DFT results

Within r2SCAN, an O atom (bonded to 3 Ga; 1.69 Å from the defect) at an O vacancy with one H 4.0 Å away (charge +1; as H on metal; the missing O was bonded to 3 Ga; the metals nearest to the vacant site are Ga at 1.7 Å, Ga at 2.1 Å, Ga at 2.4 Å, Ga at 3.0 Å and Ga at 3.4 Å) in amorphous gallium zinc oxide with an atomic Ga:Zn ratio of 5:1 (remark: such values missed their lab check; a learned potential made the glass; includes a lasting rearrangement of the glass) is found to have a nuclear quadrupole coupling constant C_Q of ¹⁷O of 6.70 MHz and an EFG asymmetry parameter η of 0.43.

the reaction Mo(CH2CHCH2)Cp(CO)2* → Mo(cyclo[CCHCHCHCH])(CH2CHCH2)(CO)2* + H* on Mo(321) precovered with 10.8 O per nm² (lateral cell area: 1.67 nm²) was studied in harmonic transition-state theory on optB88-vdW//rev-vdW-DF2 (remark: the same calculation in rev-vdW-DF2 missed its lab check on clean surfaces' barriers; the barrier may be far too high, as the path may not begin at the reactant's lowest pose; any barrier to entering the layer is left out; may be too fast, as any rise to the separated fragments isn't counted), where its log10 of the reactive sticking probability at 300 °C, assuming no blocking by the layer equals -7.1.

trigonal Ni₂Al₃ (space group P3̄m1, No. 164) (D5₁₃ lattice, sheared in [0001] on (112̄0) with the cell free to relax all other stresses) was studied in PBEsol (remark: the same calculation in r2SCAN missed its lab check; the indices depend on the axes' setting, which may be turned 180° about c from the usual one), where its theoretical strength in shear τ_th (first local maximum of the Cauchy stress) equals 13.3 GPa.

Within r²SCAN ΔSCF on r²SCAN+rVV10 geometries, a C atom (in CH3; bonded to 3 H, and to Pt of the surface) of the adsorbed product of the step InMe3 → InMe2* + Me* on bare Pt(111) (coverage 0.94 per nm²) (remark: not checked against measurements; the program warned about the relaxation's electronic state; the product may have lower forms) is found to have a C 1s CLS (ref.: C bonded to 3 H and In in InMe3 gas, WF of adsorbate-free surface added) of -0.55 eV, an initial-state part of the C 1s shift (relative to C bonded to 3 H and In in gaseous InMe3, after adding the adsorbate-free surface's work function) of 2.02 eV and a final-state (screening) part of the C 1s shift (relative to C bonded to 3 H and In in gaseous InMe3, after adding the adsorbate-free surface's work function) of -2.57 eV.

Cr in solid solution in cubic HfN (space group Fm3̄m, No. 225) (Δμ_i ≤ 0 and vacancy E_f ≥ 0 as the only bounds on the rich limits, no limits from other compounds) was studied in RPBE on r²SCAN geometries (remark: not checked against measurements), where its equilibrium interstitial diffusion activation energy Q in the Hf-rich limit, measured from its lowest-energy site equals 6.40 eV and its equilibrium interstitial diffusion activation energy Q in the N-rich limit, measured from its lowest-energy site equals 7.17 eV.

Within r2SCAN, C on O's site next to Sr on Hf's site in monoclinic HfO2 (space group P21/c) (charge +2, on the O site with 3 Hf at 2.04 to 2.14 Å) is found to have a QTAIM charge of a single O atom 1.6 Å away from the defect centre of -1.32 e, a QTAIM charge of a single O atom 1.9 Å away from the defect centre of -1.27 e, a QTAIM charge of a single Hf atom 2.8 Å away from the defect centre of 2.57 e, a QTAIM charge of a single O atom 2.8 Å away from the defect centre of -1.34 e, a QTAIM charge of a single O atom 2.9 Å away from the defect centre of -1.34 e and a QTAIM charge of a single Hf atom 3.2 Å away from the defect centre of 2.63 e.

Within PBE0-D3(BJ) on r²SCAN+rVV10 geometries, the reaction W-O + NH3 → W-NH2 + H-O of one molecule with one W-O bond in non-crystalline WO₃ (at a typical 1.69 Å W–O bond, attacked W bonded to 6 O, leaving O bonded to 1 W) (remark: the same calculation in r2SCAN+rVV10 missed its lab check on reaction energies; a learned potential made the glass; its cells are open ones, with large voids; the search is unsure in glasses with a metal; the attacked bond doesn't fully break) is found to have a ΔE_rxn (vs. free molecule + empty glass, negative = favourable) of 0.16 eV.

A C atom (bonded to 3 H and C) of intact adsorbed acetic acid on bare a-Al₂O₃ (adsorption density 0.90 nm⁻²) was studied in PBEsol ΔSCF on r²SCAN+rVV10 geometries (remark: one small patch, and a learned potential made the glass; at best metastable, as a reacted form is lower), where its C 1s binding energy (referenced to the vacuum level of the adsorbate-free surface, calibrated to one measured line) equals 291.84 eV.

Within PW6B95-D3(BJ)//ωB97X-D3(BJ), the gas-phase silylation Ir(hfac)(CO)2 + SiH4 → Ir(SiH3)(CO)2 + Hhfac (Hhfac: hexafluoroacetylacetone (enol), hfac: hexafluoroacetylacetonate) (remark: not checked against measurements) is found to have a singlet TS enthalpy at 298 K with respect to the isolated reactants (step 2 of 2) of 80.1 kJ/mol.

A W atom (bonded to 2 O and 2 Cl, and to O of the surface) of intact adsorbed WO2Cl2 on low-cristobalite SiO₂ (101) facet terminated by single silanols at 4.9/nm² (adsorption density 0.61 nm⁻²) was studied in HSE06 ΔSCF on r²SCAN+rVV10 geometries (remark: not checked against measurements; less sure for a transition metal in a compound), where its W 4f7/2 core-level shift (CLS) referenced to W with 2 O and 2 Cl neighbors in the free WO₂Cl₂ molecule equals -0.65 eV.

Within r²SCAN+rVV10, the band of the in-plane vibration of H bonded to three Rh (the higher in wavenumber of 2 such; one mode per cell) at the reacting site before the step NMe2* + H* → HNMe2 (earlier: HNMe2 dissociates at a bond to H) on uncovered (111) face of rhodium (A_cell = 1.0 nm²) (remark: not checked against measurements) is found to have an IR band intensity per simulation cell (electric field along the surface normal) of 0.1 km/mol.

(Be, Sn)-codoped w-AlN with Be on 12.5% and Sn on 12.5% of cation sites (no applied stress, one quasirandom Al₃₆Be₆Sn₆N₄₈ supercell, single-domain homogeneous reversal by way of the h-BN-type structure) was studied in r²SCAN+rVV10 (remark: this method missed its lab check; real films switch at far lower fields), where its intrinsic coercive field for forward switching, from the steepest slope of the energy path equals 27.7 MV/cm and its E_c,int from the path's maximum slope, backward direction equals 28.0 MV/cm.